Calculations on the etch step (*Ge)SiH3 → *GeH + SiH2(g) (SiH2 leaving; once the site has reacted with 2 H2) on (100) surface of Si0.5Ge0.5 in the 2×1 reconstruction with one H at each end of every dimer (at the Si that starts bonded to H at 1.48, H at 1.48, H at 1.49 and Ge at 2.39 Å, whose 1.48 Å bond breaks, whose 2.39 Å bond breaks, 1.22 nm² cell) with rev-vdW-DF2//r2SCAN+rVV10 (remark: r2SCAN+rVV10 missed its lab check on barriers; a lower path may exist; may include the relief of strain in an etched pit; no saddle was found; one random arrangement of the alloy) yield an activation energy of 2.77 eV.

Calculations on the etch step F2(g) → F (on a further Si) + F (on the site's neighbour Si and the site's own Sn), with the surface's Si-Sn (the named bond) parted (the first reaction of F2 near the Sn-Si back bond of (*Si)2SnF2; once the site has reacted with 1 F2; Sn in place of the reacting Si atom) on Si(100)-(2×1), with one F on each dimer atom (1.18 nm² cell) with RPBE//r2SCAN+rVV10 (remark: r2SCAN+rVV10 missed its lab check on barriers; another bond may react more easily; the saddle may be that of another motion) yield a ΔE‡ relative to the adsorbed reactants of 0.07 eV, a transition-state energy relative to the separated reactants of 0.27 eV, a backward barrier of 5.31 eV and a ΔE‡_overall (maximum of Ej − Ei with state j after state i) of 0.27 eV.